ordered Si0.5Sn0.5 in #119 was studied in rVV10, where its density of electronic states g(E) within roughly 0.4 eV on either side of the Fermi level equals 0.104 states/eV per atom. The neutral V(Te) defect (next to 3 Zr) in Zr3TaTe8 in #166 (supercell of 24 atoms) was studied in MS-PBEl, where its density of electronic states g(E) within roughly 0.4 eV on either side of the Fermi level equals 0.538 states/eV per atom. Within HSE, CuAuSn in #216 is found to have a density of electronic states g(E) within roughly 0.4 eV on either side of the Fermi level of 0.294 states/eV per atom. Within r²SCAN, the Nb(Zr) defect in ordered Hf0.5Zr0.5Ag in #99 (25% Nb-doped) is found to have a density of electronic states g(E) within roughly 0.4 eV on either side of the Fermi level of 0.507 states/eV per atom. The K(La) defect (14-fold site) in La4YCu5 in #123 (25% K-doped) was studied in DFT-LDA, where its density of electronic states g(E) within roughly 0.4 eV on either side of the Fermi level equals 0.893 states/eV per atom. Within GGA-PBEsol, NiInSn in #216 is found to have a density of electronic states g(E) within roughly 0.4 eV on either side of the Fermi level of 0.415 states/eV per atom and a ΔH_mix relative to NiSn2 (Fm-3m) and NiIn2 (Fm-3m) of -30.04 meV per atom. Al substituting for Fe (next to 8 Fe and 4 Mn) in Mn3Fe3Pt2Ni2 in P4mm (16.7% Al) was studied in GGA-PBEsol, where its density of electronic states g(E) within roughly 0.4 eV on either side of the Fermi level equals 0.931 states/eV per atom, its spin polarisation near the Fermi level equals -6.25 %, its cell spin magnetic moment equals 34.84 μ_B and its highest spin magnetic moment among all atomic sites equals 3.417 μ_B. Within HSE, Ti4Nb3N7 in #12 is found to have a density of electronic states g(E) within roughly 0.4 eV on either side of the Fermi level of 0.288 states/eV per atom. The Sn(Ge) defect (next to 4 Ge and 4 Hf) in HfAgGe2 in #129 (substitution level 1/16) was studied in GGA-PBEsol, where its density of electronic states g(E) within roughly 0.4 eV on either side of the Fermi level equals 0.387 states/eV per atom. γ′-TaCo3 was studied in r²SCAN, where its density of electronic states g(E) within roughly 0.4 eV on either side of the Fermi level equals 0.810 states/eV per atom. Within LAK, the neutral V(Ca) defect in SrCaRu2Ge2 in #99 (supercell of 24 atoms) is found to have a density of electronic states g(E) within roughly 0.4 eV on either side of the Fermi level of 0.461 states/eV per atom. The W(Hf) defect (11-fold site) in Hf3NbAl2 in #164 (substitution level 1/18) was studied in MS-B86bl, where its density of electronic states g(E) within roughly 0.4 eV on either side of the Fermi level equals 0.737 states/eV per atom. The Si(Ge) defect (9-fold site) in Y5Ge6 in #65 (substitution level 1/18) was studied in r²SCAN, where its density of electronic states g(E) within roughly 0.4 eV on either side of the Fermi level equals 0.414 states/eV per atom. Within r²SCAN, ZrSnTe4 in Imma is found to have a density of electronic states g(E) within roughly 0.4 eV on either side of the Fermi level of 0.435 states/eV per atom. Within HSE06+D3(BJ), Ta2ZnBr2Cl4 in #12 (remark: doubtful: the average over energy may be far from the value at the Fermi level itself, and can even change the other way) is found to have a density of electronic states g(E) within roughly 0.4 eV on either side of the Fermi level of 0.158 states/eV per atom. copper germanium selenide in #8 was studied in r²SCAN, where its density of electronic states g(E) within roughly 0.4 eV on either side of the Fermi level equals 0.175 states/eV per atom. The neutral V(Sn) defect in Hf3C2Sn MAX phase (supercell of 36 atoms) was studied in r2SCAN+SOC, where its density of electronic states g(E) within roughly 0.4 eV on either side of the Fermi level equals 0.310 states/eV per atom. Co2CuAl3 in #123 was studied in AM05 (remark: doubtful: the average over energy may be far from the value at the Fermi level itself, and can even change the other way), where its density of electronic states g(E) within roughly 0.4 eV on either side of the Fermi level equals 0.415 states/eV per atom. Within vdW-DF3-opt1, In substituting for Pd in MoPd2 in I4/mmm (1 in 18) is found to have a density of electronic states g(E) within roughly 0.4 eV on either side of the Fermi level of 0.767 states/eV per atom. The Be(Sn) defect in Ti2Sn in #194 (substitution level 1/12) was studied in GGA-PBEsol (remark: doubtful: the average over energy may be far from the value at the Fermi level itself, and can even change the other way), where its density of electronic states g(E) within roughly 0.4 eV on either side of the Fermi level equals 0.971 states/eV per atom. NbWSe2Te2 in #156 was studied in GGA-PBEsol, where its density of electronic states g(E) within roughly 0.4 eV on either side of the Fermi level equals 0.476 states/eV per atom. Within GGA-PBEsol, neutral interstitial vanadium in vanadium trifluoride in #221 (supercell of 32 atoms) is found to have a density of electronic states g(E) within roughly 0.4 eV on either side of the Fermi level of 0.693 states/eV per atom, a spin polarisation near the Fermi level of 100 %, a cell spin magnetic moment of 21 μ_B and a highest spin magnetic moment among all atomic sites of 2.939 μ_B. The neutral V(Nb) defect in NbPt3 in #139 (supercell of 36 atoms) was studied in r²SCAN, where its density of electronic states g(E) within roughly 0.4 eV on either side of the Fermi level equals 0.588 states/eV per atom. Within r²SCAN, Fe4CoNi15 in #123 is found to have a density of electronic states g(E) within roughly 0.4 eV on either side of the Fermi level of 0.715 states/eV per atom, a spin polarisation near the Fermi level of -62.51 % and a highest spin magnetic moment among all atomic sites of 3.197 μ_B. Within GGA-PBEsol, orthorhombic YFeO3 in Pnma is found to have a density of electronic states g(E) within roughly 0.4 eV on either side of the Fermi level of 0.642 states/eV per atom, a spin polarisation near the Fermi level of -55.78 % and a highest spin magnetic moment among all atomic sites of 2.389 μ_B. The neutral V(Y) defect (next to 3 S and 3 Se) in Y3SeS2 in #164 (supercell of 24 atoms) was studied in WC, where its density of electronic states g(E) within roughly 0.4 eV on either side of the Fermi level equals 0.395 states/eV per atom. The Fe(Ir) defect in CaMg4Ir in #51 (substitution level 1/4) was studied in r²SCAN, where its density of electronic states g(E) within roughly 0.4 eV on either side of the Fermi level equals 0.508 states/eV per atom, its spin polarisation near the Fermi level equals -3.64 %, its cell spin magnetic moment equals 2.509 μ_B and its highest spin magnetic moment among all atomic sites equals 2.775 μ_B. NbRhCo4 in #216 was studied in HSE, where its density of electronic states g(E) within roughly 0.4 eV on either side of the Fermi level equals 0.479 states/eV per atom, its spin polarisation near the Fermi level equals -58.17 % and its highest spin magnetic moment among all atomic sites equals 2.160 μ_B. Ac4CoCl5 in #12 was studied in r2SCAN+rVV10, where its density of electronic states g(E) within roughly 0.4 eV on either side of the Fermi level equals 0.379 states/eV per atom. The Bi(Te) defect (site 3 of 8) in HfZr2PtTe8 in #156 (substitution level 1/32) was studied in vdW-DF-C09 (remark: doubtful), where its density of electronic states g(E) within roughly 0.4 eV on either side of the Fermi level equals 0.300 states/eV per atom. Within rVV10, vanadium substituting for Hf (site 2 of 3) in Hf3ZrTaS10 in #156 (substitution level 1/9) is found to have a density of electronic states g(E) within roughly 0.4 eV on either side of the Fermi level of 0.249 states/eV per atom, a spin polarisation near the Fermi level of 31.28 %, a cell spin magnetic moment of 1.204 μ_B and a highest spin magnetic moment among all atomic sites of 1.192 μ_B. A neutral H interstitial in Cu2Si in P-62m (27-atom cell) was studied in HSE, where its density of electronic states g(E) within roughly 0.4 eV on either side of the Fermi level equals 0.198 states/eV per atom.